formula	symmetry	system	theory	remark	unpaired-spin count for q = +1	unpaired-spin count for q = 0
CaZrV2O8	I-4m2	La on Ca's site	r²SCAN with HSE06 band edges	further charges may be stable	0.00	1